Simulation summary

Al diffusion along the Σ9 (114)[1-10] symmetric tilt grain boundary in fcc Cu / DFT-PBEsol (remark: the same calculation in r2SCAN missed its lab check) / energy change on segregation from the lowest-energy site in bulk Cu (negative if energetically favourable): -0.11 eV